Calculated properties

formula & space group & theory & formation energy [eV/atom] \\
\hline
HfRhCuSn & No. 216 & LDA & -0.54 \\